DFT results

formula	case	theory	remark	result
outward diffusion of boron at the Ni-terminated δ-Ni₂Si(100) surface	cell convention b < a < c, B, 1.9 nm⁻², most stable site with depth d ≤ 2.15 Å → most stable site on the surface	rev-vdW-DF2	not checked against measurements	overall classical barrier height (ZPE excluded) 1.23 eV; ZPE-corrected barrier minus uncorrected barrier 0.01 eV; preexponential factor A at 300 °C 4.6e+12 s⁻¹
hydroxylated alpha-Al₂O₃ (0001) surface with 15.3 bridging OH groups per square nanometre	reaction O-H* + O-HfCl3* → (O)2HfCl2* + HCl (later ligand exchange; following O-H* + HfCl4 → O-HfCl3* + HCl; the grafted Hf is bonded to one O and two OH of the surface), in-plane supercell area 1.37 nm²	HSE06-D3(BJ)//r2SCAN+rVV10	r2SCAN+rVV10 missed its lab check on barriers; a lower path may exist; the path ends above the lowest product, and the step's own rise may be far lower	energetic span δE, max(E_j − E_i) with state j after state i, desorption included 2.17 eV
F-covered bixbyite In₂O₃(111) with 3.4 F atoms per nm²	ligand transfer F* + AlCl(CH3)2 → Cl* + AlF(CH3)2, which hands Cl to a top In atom (originally bonded to 3 O and 3 F), 1.78 nm² slab cell	rev-vdW-DF2//r2SCAN+rVV10	r2SCAN+rVV10 missed its lab check on barriers; a higher saddle may lie on the way; a lower path may exist; a more strongly bound state lies off this path; the reagent may bind far more strongly at the surface's O; the saddle may be that of another motion	highest overall barrier between any state and a later state, with the desorption step counted 1.79 eV
Ti(0001) + 0.8 Br nm⁻² (terrace)	etch step *Ti + *Br → TiBr(g) (the Ti is an adatom, and takes Br from the terrace), 1.19 nm² slab cell	RPBE//r2SCAN+rVV10	not checked against measurements; its electronic state is in doubt; r2SCAN+rVV10's magnetism here may be an artefact; the open-shell product is less sure; the saddle may be that of another motion	highest overall barrier between any state and a later state, with the desorption step counted 3.99 eV
inward diffusion of H at the Si-terminated ZrSi2(021) surface	axes c < a < b, the most weakly bound atom of an adsorbed layer of 9.8 H atoms/nm² (6 per cell), with the others left on the surface, from its most stable site on the surface to that up to 2.58 Å deep	BEEF-vdW on rescaled rev-vdW-DF2 geometries	not checked against measurements	overall classical barrier height (ZPE excluded) 1.26 eV
m-ZrO₂(1̄11) carrying 2.3 terminal OH/nm², 2.3 bridging OH/nm² and 2.3 H₂O/nm²	reaction O-H* + Ti(OiPr)4 → O-Ti(OiPr)3* + iPrOH (first ligand exchange), in-plane supercell area 1.33 nm²	RPBE//r2SCAN+rVV10	r2SCAN+rVV10 missed its lab check on barriers; the path ends above the lowest product, and the step's own rise may be far lower	energetic span δE, max(E_j − E_i) with state j after state i, desorption included 1.88 eV
N out-diffusion at the (111) face of ferromagnetic nickel	N coverage 4.2 atoms/nm² (2 per cell), most weakly bound atom moving from its most stable subsurface site (depth ≤ 2.15 Å) to its most stable surface site, the rest staying adsorbed	RPBE on rescaled rev-vdW-DF2 geometries	not checked against measurements; the saddle leads to a state with another adatom moved	overall classical barrier height (ZPE excluded) 0.50 eV
clean α-quartz SiO₂(0001) with siloxane-bridge termination	etch step (*O)3SiF + HF(g) + H2O(g) → (*O)2SiF2 + *OH + H2O(g) (HF breaking the Si-O back bond, with H2O as the proton's relay; once the site has reacted with 1 HF), A_cell = 1.44 nm²	rev-vdW-DF2//r2SCAN+rVV10	r2SCAN+rVV10 missed its lab check on barriers; a better way to the gas may need less	maximum energy increase from any state to any later state along the reaction path, counting desorption 0.99 eV
amorphous HfO2 with 6.7 F per nm²	ligand transfer F* + GaCl3 → Cl* + GaFCl2, which hands Cl to a top Hf atom (originally bonded to 5 F and 1 O), 1.19 nm² cell	r2SCAN+rVV10	this method missed its lab check on barriers; a higher saddle may lie on the way; a lower path may exist; a more strongly bound state lies off this path; one patch of a glass that a learned potential made; the barrier may be largely the molecule's release from another site; the surface is metastable, as it has a lower form	highest overall barrier between any state and a later state, with the desorption step counted 2.24 eV
inward diffusive transport of O at the mixed Si–Ti termination of Ti₅Si₃(0001)	oxygen at 2.1 atoms per nm², moving from its lowest energy minimum at depths up to 2.15 Å to its lowest at depths of 2.15 to 4.3 Å	rev-vdW-DF2	not checked against measurements	overall classical barrier height (ZPE excluded) 2.64 eV; ZPE-corrected barrier minus uncorrected barrier -0.01 eV; preexponential factor A at 300 °C 5.9e+12 s⁻¹
GaN(0001) with three F for every four top Ga atoms	ligand transfer F* + Hacac → acac* + HF, which hands acac to a top Ga atom (originally bonded to 3 N and 3 F), 1.40 nm² slab cell	HSE06-D3(BJ)//r2SCAN+rVV10	r2SCAN+rVV10 missed its lab check on barriers; a higher saddle may lie on the way; a more strongly bound state lies off this path; other bonds change too; the barrier may be largely the molecule's release from another site; the polar slab has an unscreened field	highest overall barrier between any state and a later state, with the desorption step counted 1.31 eV
inward diffusive transport of C at the mixed Ni–Si termination of NiSi(010)	with b < a < c, C loading of 1.7 atoms/nm², from the most stable site in the first 2.15 Å beneath the surface to the most stable site 2.15–4.3 Å beneath it	rev-vdW-DF2	not checked against measurements; a host atom moved far off its site; the saddle leads to a state with a displaced host atom	overall classical barrier height (ZPE excluded) 1.64 eV; ZPE-corrected barrier minus uncorrected barrier -0.01 eV; preexponential factor A at 300 °C 4.6e+12 s⁻¹